First-principles data

La8RhGa2 in #12 / r2SCAN / DOS at EF: 0.85 per eV per atom
V6O7F5 in #5 / r2SCAN+U / DOS at EF: 0.21 per eV per atom
Au2InAl3 in #115 / r2SCAN / DOS at EF: 0.28 per eV per atom
Ce2Br5F2 in #65 / r2SCAN+U / DOS at EF: 0.92 per eV per atom
Sr2PdCuGa4 in Amm2 / r2SCAN / DOS at EF: 0.41 per eV per atom
gamma-brass Rh2Zn11 / r2SCAN / DOS at EF: 0.28 per eV per atom
Ta2Cr3Ge in R-3m / r2SCAN / DOS at EF: 0.30 per eV per atom
Cs4Au3As in #25 / r2SCAN / DOS at EF: 0.11 per eV per atom
Sn3Se2S in #164 / r2SCAN+rVV10 / DOS at EF: 0.011 per eV per atom
Sr8Bi5S in I-4 / r2SCAN+rVV10 / DOS at EF: 0.51 per eV per atom